compound  case  method  remark  computed electronic band gap [eV]
untwisted (0°) bilayer GeI2 in the AbC BcA registry  atomic planes listed from the bottom, A/B/C for anions and a/b/c for cations  optB86b-vdW  not checked against measurements  2.06